monoclinic zirconium diselenide [P2$_{1}$/c, no. 14] by r²SCAN => closest interatomic contact involving zirconium 2.622 Å